We ran r²SCAN+rVV10 on 3-hexyne adsorbed on pristine (100) surface of TiN (cell footprint 1.16 nm²) (remark: not checked against measurements) and found that its ΔE_ads for the molecularly adsorbed state (negative = stable) is -1.14 eV.
We ran optB88-vdW//r²SCAN+rVV10 on acetic acid adsorbed on OH-terminated amorphous Al2O3 (7.2 OH nm⁻²) (cell footprint 1.11 nm²) (remark: not checked against measurements; includes a surface proton's move; one patch of a glass that a learned potential made; the slab has a lower form) and found that its ΔE_ads for the molecularly adsorbed state (negative = stable) is -1.42 eV.
We ran rev-vdW-DF2//r²SCAN+rVV10 on tetrakis(dimethylamido)hafnium adsorbed on a full inhibitor layer of trimethoxy(propyl)silane (bound by Si(nPr)(OMe)3 → SiC6H15O3* + ½ H2; 1.8 per nm²) on pristine Pt(111) (cell footprint 1.67 nm²) (remark: not checked against measurements) and found that its ΔE_ads for the molecularly adsorbed state (negative = stable) is -0.60 eV.
When tricarbonyl(1,3-cyclohexadiene)ruthenium adsorbed on a full inhibitor layer of bis(dimethylamino)dimethylsilane (bound by SiMe2(NMe2)2 + H* → SiC4H12N* + C2H7N; 2.1 per nm²), less one molecule per cell, on OH-terminated amorphous SiO2 (4.1 OH nm⁻²) (cell footprint 1.45 nm²) is calculated with rev-vdW-DF2//r²SCAN+rVV10 (remark: not checked against measurements; one patch of a glass that a learned potential made; the reference layer relaxed to a lower form; the slab has a lower form), the ΔE_ads for the molecularly adsorbed state (negative = stable) is -0.63 eV.
We ran optB88-vdW//r²SCAN+rVV10 on trimethylaluminium adsorbed on a full inhibitor layer of acetic acid (bound by AcOH → C2H3O2* + ½ H2; 6.7 per nm²), less one molecule per cell, on pristine Cu(111) (cell footprint 1.48 nm²) (remark: not checked against measurements; the inhibitors move aside, over an unknown barrier) and found that its ΔE_ads for the molecularly adsorbed state (negative = stable) is -1.03 eV.
When methoxo(methyl)bis(methylcyclopentadienyl)hafnium adsorbed on pristine W(110) (cell footprint 1.13 nm²) is calculated with r²SCAN+rVV10 (remark: crowded by its periodic images; the adsorbed molecule has a nearly broken bond), the ΔE_ads for the molecularly adsorbed state (negative = stable) is -3.11 eV.
We ran r²SCAN+rVV10 on tetrakis(dimethylamido)hafnium adsorbed on a full inhibitor layer of trimethoxy(phenyl)silane (bound by SiPh(OMe)3 + H* → SiC8H11O2* + CH4O; 2.5 per nm²), less one molecule per cell, on OH-terminated amorphous HfO2 (6.7 OH nm⁻²) (cell footprint 1.19 nm²) (remark: not checked against measurements; one patch of a glass that a learned potential made; the reference layer relaxed to a lower form) and found that its ΔE_ads for the molecularly adsorbed state (negative = stable) is -0.97 eV.
When benzenethiol adsorbed on bare Ru(0001) (1.01 nm² cell) is calculated with r²SCAN+rVV10, the ΔE_ads for the molecularly adsorbed state (negative = stable) is -3.65 eV.
When MoCl5 adsorbed on a full inhibitor layer of ethanol (bound by EtOH + OH* → C2H5O* + H2O; 5.6 per nm²), less one molecule per cell, on Cu2O(100) with 5.6 bridging OH per nm² (a model of copper's native oxide) (1.43 nm² cell) is calculated with optB88-vdW//r²SCAN+rVV10 (remark: not checked against measurements), the ΔE_ads for the molecularly adsorbed state (negative = stable) is -1.41 eV.
When MoO2Cl2 adsorbed on a full inhibitor layer of bis(dimethylamino)dimethylsilane (bound by SiMe2(NMe2)2 → SiC6H17N2* + ½ H2; 2.0 per nm²) on pristine Mo(110) (cell footprint 1.54 nm²) is calculated with rev-vdW-DF2//r²SCAN+rVV10 (remark: not checked against measurements; the adsorbed precursor is ionized, so this holds only at about one per cell), the ΔE_ads for the molecularly adsorbed state (negative = stable) is -1.16 eV.
We ran ωB97M-V//r²SCAN+rVV10 on MoO2Cl2 adsorbed on a full inhibitor layer of ethanol (bound by EtOH + OH* → C2H5O* + H2O; 4.1 per nm²) on OH-terminated amorphous TiO2 (4.1 OH nm⁻²) (cell footprint 1.46 nm²) (remark: not checked against measurements; one patch of a glass that a learned potential made) and found that its ΔE_ads for the molecularly adsorbed state (negative = stable) is -1.00 eV.
When (1,3-cyclohexadiene)(p-cymene)ruthenium adsorbed on Si(100)-2×1:H, with a single H on every dimer atom (cell footprint 1.18 nm²) is calculated with r²SCAN+rVV10 (remark: not checked against measurements; crowded by its periodic images), the ΔE_ads for the molecularly adsorbed state (negative = stable) is -0.75 eV.